First-principles data

1. BaCaZr₂O₆ in Cmmm: revPBE (remark: doubtful: it includes the strain energy of another functional's geometry) ΔE relative to Imm2 28.90 meV per atom
2. 2H-SiC in P63mc, started as wurtzite: r²SCAN+D3(BJ) ΔE relative to Imm2 -759.6 meV per atom